Computed values

RPBE//rev-vdW-DF2 gives (CH3)3CNH2 adsorbed on Ru(0001) precovered with 2.9 tmm per nm² (1.02 nm² cell, tmm: trimethylenemethane) (remark: the same calculation in rev-vdW-DF2 missed its lab check on clean surfaces) an adsorption energy, with more negative values meaning stronger binding of 0.14 eV.